First-principles data

Within rev-vdW-DF2, an ordered monolayer of the carboxylic acid C13H10O2 (R-COOH → RCOO* + H*, R = biphenyl-4-yl, H* on a surface anion) on clean (-111) surface of monoclinic ZrO2 (packing density 4.51 molecules/nm², 2 per supercell) (remark: this kind of calculation missed its lab check) is found to have a monolayer thickness (from the uncoated surface's top atom to the molecules', not counting H) of 10.2 Å. An ordered monolayer of the phosphonic acid C11H26NO3P (R-PO(OH)2 → RPO3H* + ½ H2, R = 11-aminoundecyl) on bare Co(0001) (3.17 molecules per nm², 1 per cell) was studied in rev-vdW-DF2 (remark: this kind of calculation missed its lab check), where its monolayer thickness (from the uncoated surface's top atom to the molecules', not counting H) equals 11.0 Å. An ordered monolayer of the carboxylic acid C7H5F9O2 (R-COOH → RCOO* + ½ H2, R = 1H,1H,2H,2H-perfluorohexyl) on bare (100)-oriented TiN surface (packing density 2.8 molecules/nm², 1 per supercell) was studied in rev-vdW-DF2 (remark: this kind of calculation missed its lab check), where its monolayer thickness (from the uncoated surface's top atom to the molecules', not counting H) equals 9.2 Å. Within rev-vdW-DF2, an ordered monolayer of the amine C18H39N (R-NH2 → RNH2*, R = octadecyl) on bare CoSi2(111), ending in a Si-Co-Si trilayer (4.1 molecules per nm², 2 per cell) (remark: this kind of calculation missed its lab check; not every molecule is bonded to the surface) is found to have a monolayer thickness (from the uncoated surface's top atom to the molecules', not counting H) of 18.7 Å.